{"compound": "clean (010)-oriented NiSi surface (Pnma convention, b shorter than a and c)", "system": "surface Ni atom (bonded to 4 Si, and to Cl of the adsorbate; 0.2 Å above the adsorbate-free surface's top heavy atom) beside reacted AlMe2Cl (split into CH3AlCl (on Ni and Si) and CH3 (on Si)), adsorbate coverage of 0.89 per nm²", "method": "PBEsol ΔSCF on r2SCAN+rVV10 geometries", "remark": "its lab check passed, but had no case like this; the thin slab distorts; the surface is metastable, as it has a lower form; other products may be lower", "Ni 2p3/2 binding energy shift relative to the substrate peak [eV]": -0.89}